Simulation summary

crystal, case, functional, remark, result
fcc-Rh(111)/S/fcc-Rh(111) with an interfacial S areal density of 3.6 nm⁻², "stacking from bottom to top, close-packed rows parallel, leads aligned", LAK + Landauer transport, the same calculation in r2SCAN missed its lab check on sharp joins of pure metals; an idealized interface, resistance-area product 0.289 fΩ m²; mean reflection coefficient for electrons 39.1 %; Landauer conductance per unit area 1.351 ×10¹⁵ S/m²
CsCl-type NiAl(110) / 4 atomic planes of W2N (fcc metal with ordered N in half of its octahedral holes)(001) / CsCl-type NiAl(110) junction, "bottom/middle/top, surface cell ratio 3:2:3, ε_max = 3.7%, in-plane rotation of close-packed rows between adjacent crystals 11° (lower interface), 11° (upper interface)", r2SCAN + Landauer transport, this method missed its lab check on sharp joins of pure metals; an idealized interface, resistance-area product 2.08 fΩ m²; mean reflection coefficient for electrons 68.0 %; Landauer conductance per unit area 0.3263 ×10¹⁵ S/m²
Σ3 (110)/(114)[1-10] asymmetric tilt grain boundary in fluorite CoSi2, -, PBEsol + Landauer transport, the same calculation in r2SCAN missed its lab check on pure metals' clean boundaries; a lower structure may exist, resistance-area product 1.64 fΩ m²; mean reflection coefficient for electrons 57.0 %; Landauer conductance per unit area 0.3467 ×10¹⁵ S/m²
Σ29 (520)[001] symmetric tilt grain boundary in bcc W, -, PBEsol + Landauer transport, the same calculation in r2SCAN missed its lab check, resistance-area product 1.33 fΩ m²; mean reflection coefficient for electrons 55.7 %; Landauer conductance per unit area 0.4190 ×10¹⁵ S/m²
rock-salt TiN(001) / CsCl-type RuAl(110) junction, "stacking from bottom to top, 4:3 coincidence cell, strain ≤ 2.9%, close-packed rows rotated by 11° from one crystal to the next", PBEsol + Landauer transport, the same calculation in r2SCAN missed its lab check on sharp joins of pure metals; an idealized interface, resistance-area product 2.00 fΩ m²; average electron reflection probability R from the lower TiN side 68.3 %; averaged electron reflection probability from the overlying RuAl side 73.8 %; Landauer conductance per unit area 0.3553 ×10¹⁵ S/m²
the Σ3 (55-1)/(117)[1-10] asymmetric tilt grain boundary in rock-salt HfN, -, PBEsol + Landauer transport, the same calculation in r2SCAN missed its lab check on pure metals' clean boundaries, resistance-area product 1.72 fΩ m²; R̄ (incident from (55-1) grain) 67.1 %; R̄ (incident from (117) grain) 64.8 %; Landauer conductance per unit area 0.3826 ×10¹⁵ S/m²
"asymmetric 78.6° tilt grain boundary about [110], (0 0 1)/(-7 7 2) in bcc Mo", -, r2SCAN + Landauer transport, this method missed its lab check, resistance-area product 0.937 fΩ m²; R̄ (incident from (0 0 1) grain) 54.0 %; R̄ (incident from (-7 7 2) grain) 52.2 %; Landauer conductance per unit area 0.5668 ×10¹⁵ S/m²
fcc Ir(111)/bcc Mo(110)/fcc Ir(111) sandwich with 7 atomic layers of Mo, "bottom layer first, near-coincidence cell with 15, 14 and 15 surface unit cells, strain no more than 1.4%, twist angles between neighbouring crystals' close-packed directions θ1 = 11°, θ2 = 11°, parallel lead orientations (no twin)", LAK + Landauer transport, the same calculation in r2SCAN missed its lab check on sharp joins of pure metals; an idealized interface, resistance-area product 1.92 fΩ m²; mean reflection coefficient for electrons 78.0 %; Landauer conductance per unit area 0.4069 ×10¹⁵ S/m²
Ru(0001)/NiSi(010) junction between hcp Ru and MnP-type NiSi, "stacking from bottom to top, 13:3 coincidence cell, strain ≤ 2.8%, close-packed rows rotated by 3° from one crystal to the next", LAK + Landauer transport, the same calculation in r2SCAN missed its lab check on sharp joins of pure metals; an idealized interface; a lower structure may exist, resistance-area product 1.73 fΩ m²; average probability that an electron coming from the lower Ru is reflected 79.9 %; averaged electron reflection probability from the overlying NiSi side 37.5 %; Landauer conductance per unit area 0.3398 ×10¹⁵ S/m²
hcp Os (10-15)[1-210] symmetric tilt boundary, -, PBEsol + SOC + Landauer transport, the same calculation in r2SCAN missed its lab check, resistance-area product 0.965 fΩ m²; mean reflection coefficient for electrons 57.9 %; Landauer conductance per unit area 0.5997 ×10¹⁵ S/m²
Σ17 (223)[1-10] symmetric tilt grain boundary in rock-salt TiC, -, PBEsol + Landauer transport, the same calculation in r2SCAN missed its lab check on pure metals' clean boundaries; a lower structure may exist, resistance-area product 11.9 fΩ m²; mean reflection coefficient for electrons 79.6 %; Landauer conductance per unit area 0.06701 ×10¹⁵ S/m²
fcc Ir(111) / Pd3Si-terminated Fe2P-type Pd2Si(0001) junction, "stacking from bottom to top, 16:3 coincidence cell, strain ≤ 1.5%, close-packed rows rotated by 21° from one crystal to the next", PBEsol + SOC + Landauer transport, the same calculation in r2SCAN missed its lab check on sharp joins of pure metals; an idealized interface, resistance-area product 2.67 fΩ m²; average probability that an electron coming from the lower Ir is reflected 85.9 %; averaged electron reflection probability from the overlying Pd2Si side 47.2 %; Landauer conductance per unit area 0.2497 ×10¹⁵ S/m²